{"formula": "amorphous InGaZnO4 cooled from the melt at 270 K/ps", "case": "O atom (bonded to 1 In and 3 Zn; 3.00 Å from the defect) at an O vacancy holding two H (charge 0; as two H on metals; the missing O was bonded to 1 In, 1 Ga and 2 Zn; nearest metals Ga at 1.8 Å, Zn at 2.0 Å, In at 2.2 Å, Zn at 2.3 Å and In at 3.6 Å)", "xc": "r2SCAN", "remark": "such values missed their lab check; a learned potential made the glass", "oxygen-17 quadrupolar coupling C_Q [MHz]": 2.76, "asymmetry parameter η of the electric field gradient tensor": 0.47}